DFT results

We ran optB88-vdW on Cu2 Mo1 Pt3(101) surface (space group P4/mmm) (10.7 Å film) and found that its N(E) within ~0.2 eV of E_F is 0.675 states/eV per atom.
We ran DFT (LDA) on As1 Sc5 Te5(100) surface (space group C2/m) (18.1 Å film) and found that its N(E) within ~0.2 eV of E_F is 0.545 states/eV per atom.
We ran DFT-r2SCAN on B1 Ru1(101̄0) surface (space group P6₃/mmc) (4.9 Å film) and found that its N(E) within ~0.2 eV of E_F is 0.535 states/eV per atom.
We ran optB86b-vdW on Ge2 Ti3(100) surface (space group P4/mbm) (13.5 Å film) and found that its N(E) within ~0.2 eV of E_F is 1.124 states/eV per atom.
When S1 Se1 Ta1 (space group R3m) is calculated with r2SCAN+rVV10, the N(E) within ~0.2 eV of E_F is 0.745 states/eV per atom and the ⟨v_F⟩ is 2.753 10⁵ m/s.
When C1 Ga1 Mo2(112̄0) surface (space group R3m) (6.0 Å film) is calculated with DFT-r2SCAN, the N(E) within ~0.2 eV of E_F is 0.804 states/eV per atom.
We ran DFT-PBEsol on the (101̄0) facet of kotulskite (PdTe) (space group P6₃/mmc) (3.6 Å film) and found that its N(E) within ~0.2 eV of E_F is 0.607 states/eV per atom.
When Pt2 Sn1(100) surface (space group I4/mmm) (3.9 Å film) is calculated with HSEsol, the N(E) within ~0.2 eV of E_F is 0.355 states/eV per atom.
We ran DFT-PBEsol on Co1 Si2 Y2(010) surface (space group C2/m) (8.2 Å film) and found that its N(E) within ~0.2 eV of E_F is 0.793 states/eV per atom, its electron spin polarization in an energy window around E_F is -0.72 % and its largest atomic spin magnetic moment is 0.049 μ_B.
We ran DFT-r2SCAN on Se4 Zr5(110) surface (space group I4/m) (14.6 Å film) and found that its N(E) within ~0.2 eV of E_F is 0.532 states/eV per atom.
We ran DFT-PBEsol on the (110) surface of TaCoCuAl (space group P4mm) (8.0 Å film) and found that its N(E) within ~0.2 eV of E_F is 0.736 states/eV per atom.
When N1 Nb2 Zr1 (space group P4/nmm) is calculated with DFT (LDA), the N(E) within ~0.2 eV of E_F is 0.746 states/eV per atom.
We ran DFT (LDA) on Co2 Ge2 Y1 (space group P4/nmm) and found that its N(E) within ~0.2 eV of E_F is 0.794 states/eV per atom.
When the (110) surface of Mg3Zn2In (space group P4/mmm) (9.2 Å film) is calculated with DFT-PBEsol (remark: doubtful), the N(E) within ~0.2 eV of E_F is 0.475 states/eV per atom.
We ran DFT-PBEsol on Al1 Au3 In1(100) surface (space group P2₁/m) (10.8 Å film) (remark: doubtful: the cells may differ in a second way, such as a distortion that only some of them made, so their differences needn't come from the stated change) and found that its N(E) within ~0.2 eV of E_F is 0.295 states/eV per atom.
We ran EV93 on a (110) film of Sr2Cu (about 8 Å thick, with Pd for the outermost Cu) and found that its N(E) within ~0.2 eV of E_F is 0.615 states/eV per atom.
We ran WC on Pt3 Rh1 V2(110) surface (space group Pmm2) (8.7 Å film) and found that its N(E) within ~0.2 eV of E_F is 1.092 states/eV per atom.
When As1 Hf2 Ni1 P1(101̄0) surface (space group P6₃/mmc) (9.8 Å film) is calculated with DFT-r2SCAN, the N(E) within ~0.2 eV of E_F is 0.412 states/eV per atom.
We ran DFT-r2SCAN on the (100) surface of Ba2Y2Bi2S (space group I4/mmm) (10.3 Å film) and found that its N(E) within ~0.2 eV of E_F is 0.955 states/eV per atom.
When Mo6 Ta1(100) surface (space group I4/mmm) (4.7 Å film) is calculated with r2SCAN+SOC, the N(E) within ~0.2 eV of E_F is 0.962 states/eV per atom.
We ran HSEsol+SOC on Au1 V1(010) surface (space group P2₁/m) (8.2 Å film) and found that its N(E) within ~0.2 eV of E_F is 0.457 states/eV per atom.
When Fe4 Pd5(100) surface (space group I4/mmm) (8.0 Å film) is calculated with DFT-r2SCAN, the N(E) within ~0.2 eV of E_F is 0.804 states/eV per atom, the electron spin polarization in an energy window around E_F is -72.87 % and the largest atomic spin magnetic moment is 3.333 μ_B.
We ran optB88-vdW on Ba1 Sc1 Zn2(110) surface (space group P4/mmm) (7.5 Å film) and found that its N(E) within ~0.2 eV of E_F is 1.067 states/eV per atom.
When Pt1 Si1 Y2(010) surface (space group Amm2) (5.9 Å film) is calculated with rev-vdW-DF2, the N(E) within ~0.2 eV of E_F is 0.987 states/eV per atom.